Simulation summary

A slab model of the (100) surface of NbTiO₄ (about 13 Å thick ({110} on the underlying tetragonal axes)) was studied in DFT-r2SCAN, where its WF equals 4.74 eV.
the rhombohedral ordered Ta₀.₅Nb₀.₅C(112̄0) surface in No. 166 (4.7 Å film) was studied in DFT-PBE, where its WF equals 4.20 eV.
the tetragonal Al₂Ru(100) surface in No. 139 (15.6 Å film) was studied in DFT-PBEsol, where its WF equals 4.37 eV.
the orthorhombic ordered Zr₀.₅Ti₀.₅Si(010) surface in No. 26 (5.2 Å film) was studied in DFT-PBEsol, where its WF equals 3.98 eV.
Within DFT-PBEsol, the NaCl-type aluminum arsenide(001) surface (10.5 Å film) is found to have a WF of 4.87 eV.
Within DFT-r2SCAN, the hexagonal MoW₂N₃(112̄0) surface in No. 187 (5.7 Å film) is found to have a WF of 4.51 eV.
Within DFT-PBEsol, the cubic PtAg₃(111) surface in No. 221 (4.6 Å film) is found to have a WF of 5.03 eV.
the orthorhombic ordered Hf₀.₅Ti₀.₅N(010) surface in No. 59 (6.6 Å film) was studied in rev-vdW-DF2, where its WF equals 2.81 eV.
the rhombohedral CuAl(112̄0) surface in No. 166 (4.1 Å film) was studied in DFT (LDA), where its WF equals 4.66 eV.
Experiment gives Hf (P63/mmc) a work function of 3.53 eV (thermal work function, thermionic). the cubic hafnium(110) surface in No. 225 (14.0 Å film) was studied in rSCAN, where its WF equals 3.39 eV.
The (11-20) surface of SrPtAs in P63/mmc (10.7 Å film) was studied in DFT-r2SCAN, where its WF equals 3.72 eV.
Within r2SCAN+D3(BJ), a slab model of the (001) surface of Ag₂Mg (about 10 Å thick ({0001} on the underlying hexagonal axes), with Al for the outermost Ag) is found to have a WF of 3.93 eV.
the orthorhombic NiTiGe₂(100) surface in No. 31 (5.8 Å film) was studied in DFT-PBE, where its WF equals 4.42 eV.
A slab model of the (001) surface of FeNi (about 9 Å thick ({10-10} on the underlying hexagonal axes)) was studied in DFT-r2SCAN, where its WF equals 4.47 eV.
Within DFT-PBEsol, the (110) surface of MoB4 in Immm (5.1 Å film) is found to have a WF of 5.03 eV.
Within DFT-PBEsol, the (11-20) surface of VSiC2 in P3m1 (4.7 Å film) is found to have a WF of 4.63 eV.